Relaxed structures from a DFT study of the aqueous cleavage of the Ge-O bond of Ge(GeH3)3-OGeH3 (a cluster model of germanium's native oxide) by HF with H3O⁺; 3 further explicit waters, its parts already together

They can include metastable forms and fragments. Learned potentials proposed many of the starting structures.

The reactants' complex (1 F, 5 Ge, 22 H and 5 O atoms, charge +1, singlet), relaxed in B3LYP-D4 in a continuum of water:
33
pbc="F F F"
Ge -3.284 0.149 -1.199
Ge -0.973 0.804 -0.733
Ge -0.7 1.7 1.523
Ge 0.005 2.237 -2.462
O -0.003 -0.806 -0.712
Ge 0.272 -1.856 -2.206
F -0.436 -2.371 3.281
O -1.329 -2.387 1.051
O 3.223 1.619 -0.005
O 2.151 -0.645 0.644
O 1.685 -0.7 3.157
H -4.174 1.407 -1.217
H -3.386 -0.557 -2.565
H -3.798 -0.809 -0.103
H -1.162 0.669 2.568
H 0.762 2.091 1.803
H -1.584 2.959 1.637
H 1.545 2.151 -2.433
H -0.416 3.693 -2.177
H -0.481 1.843 -3.87
H 1.42 -2.782 -1.79
H -1.046 -2.598 -2.457
H 0.641 -0.899 -3.346
H 0.906 -1.287 3.287
H -2.235 -2.038 1.025
H -0.829 -2.363 2.328
H -0.809 -1.805 0.433
H 2.712 1.996 -0.741
H 4.125 1.521 -0.351
H 1.267 -0.711 0.117
H 2.586 0.242 0.397
H 1.946 -0.643 1.654
H 1.399 0.175 3.462

The products' complex (1 F, 5 Ge, 22 H and 5 O atoms, charge +1, singlet), relaxed in B3LYP-D4 in a continuum of water:
33
pbc="F F F"
Ge -1.496 -1.66 3.445
Ge -0.653 0.12 1.992
Ge 0.132 2.151 3.116
Ge -1.921 0.392 -0.084
O 1.955 0.639 -0.803
Ge 1.983 2.472 -0.65
F 0.959 -0.631 1.393
O -0.909 1.06 -3.78
O 1.014 -0.44 -2.875
O 0.11 -2.754 -2.282
O 0.433 -3.154 0.372
H -0.438 -2.012 4.507
H -1.823 -2.912 2.608
H -2.777 -1.159 4.139
H -0.083 2.021 4.636
H 1.632 2.32 2.819
H -0.644 3.371 2.59
H -3.409 0.527 0.291
H -1.476 1.653 -0.845
H -1.726 -0.85 -0.97
H 3.197 2.822 0.221
H 0.658 2.909 -0.015
H 2.137 2.924 -2.106
H 1.641 0.185 0.008
H 0.257 0.138 -3.225
H -1.326 1.528 -3.037
H 0.214 -2.93 -1.308
H 1.386 0.004 -2.009
H 0.644 -1.373 -2.635
H -0.575 1.762 -4.362
H 0.614 -3.452 -2.729
H -0.393 -3.384 0.827
H 0.682 -2.286 0.751

An intermediate (1 F, 5 Ge, 22 H and 5 O atoms, charge +1, singlet), relaxed in B3LYP-D4 in a continuum of water:
33
pbc="F F F"
Ge -0.669 -1.496 0.694
Ge -0.455 0.914 0.368
Ge -2.487 2.267 0.278
Ge 1.687 2.042 0.703
O -0.741 1.006 2.762
Ge 0.308 0.379 4.145
F -0.264 0.859 -1.612
O 1.596 -0.635 -2.512
O 0.067 -2.299 -3.665
O 2.875 -1.591 -0.493
O -2.048 -0.768 -2.924
H -2.049 -1.802 1.309
H -0.523 -2.254 -0.637
H 0.424 -1.972 1.67
H -3.37 1.964 1.505
H -2.132 3.767 0.274
H -3.264 1.929 -1.008
H 2.804 1.037 1.047
H 1.577 3.063 1.851
H 2.062 2.772 -0.602
H 0.25 1.442 5.251
H -0.284 -0.966 4.585
H 1.685 0.255 3.493
H -0.79 -1.84 -3.455
H -1.683 1.017 2.995
H 2.088 -1.037 -1.708
H 0.913 0.011 -2.15
H 1.04 -1.381 -2.977
H 0.019 -3.159 -3.218
H 2.36 -2.266 -0.02
H 2.993 -0.874 0.153
H -2.484 -0.288 -3.644
H -1.506 -0.095 -2.458

The reactants' complex (1 F, 5 Ge, 22 H and 5 O atoms, charge +1, singlet), relaxed in B3LYP-D4 in a continuum of water:
33
pbc="F F F"
Ge 1.933 -0.259 0.635
Ge 0.119 1.078 -0.315
Ge 0.633 3.438 -0.709
Ge -2.242 0.662 0.176
O 0.121 0.376 -2.162
Ge 1.454 0.623 -3.457
F 0.279 2.076 2.203
O -0.467 0.401 3.76
O -1.398 -1.838 2.651
O -0.847 -1.998 -2.165
O -0.365 -3.05 0.339
H 1.502 -0.973 1.925
H 2.361 -1.308 -0.411
H 3.127 0.665 0.944
H 0.663 3.716 -2.225
H 2.002 3.787 -0.099
H -0.456 4.309 -0.056
H -2.601 -0.822 0.001
H -3.062 1.497 -0.829
H -2.576 1.117 1.605
H 2.609 1.241 -2.668
H 0.823 1.565 -4.484
H 1.715 -0.793 -3.973
H -0.03 1.354 2.864
H -0.777 -0.434 3.303
H 0.263 0.129 4.338
H -0.267 -0.574 -2.189
H -2.333 -1.699 2.437
H -1.007 -2.212 1.828
H -0.666 -2.396 -1.277
H -0.378 -2.562 -2.799
H -0.723 -3.952 0.365
H 0.594 -3.165 0.445
